First-principles data

When LiPtIn2 in Fm-3m is calculated with PET-OMAD-S (machine-learned potential), the longitudinal wave velocity of the polycrystalline aggregate is 3.553 km s⁻¹, the speed of sound (shear waves, polycrystal) is 1.630 km s⁻¹ and the Debye temperature derived from elastic moduli is 211.6 K.